First-principles data

[transition-state theory on optB88-vdW//r2SCAN+rVV10 (no better than guessing on published processes)] clean copper (111) versus OH-terminated amorphous SiO2 (4.1 OH/nm²), initial uptake of methoxo(methyl)bis(methylcyclopentadienyl)hafnium after the inhibitor butylphosphonic acid (100 Pa; a full layer wherever it stays), precursor at 10 Pa (remark: r2SCAN+rVV10 missed its lab check on sticking probabilities; first steps on ideal surfaces, not a film's selectivity; one patch of a glass that a learned potential made; the limits are for a further step that takes 1 s or no time; the reference surface relaxed to a lower form; the slab has a lower form; this approach missed its lab check on selectivity; uptake on Cu(111) is rough; uptake on SiO2 is rough): lower limit of log10 of the uptake rate on Cu(111) over that on SiO2 (150 °C) = -29.7, lower limit of log10 of the uptake rate on Cu(111) over that on SiO2 (250 °C) = -26.2, lower limit of log10 of the uptake rate on Cu(111) over that on SiO2 (350 °C) = -23.8, upper limit of log10 of the uptake rate on Cu(111) over that on SiO2 (150 °C) = -22.1, upper limit of log10 of the uptake rate on Cu(111) over that on SiO2 (250 °C) = -17.6, upper limit of log10 of the uptake rate on Cu(111) over that on SiO2 (350 °C) = -14.5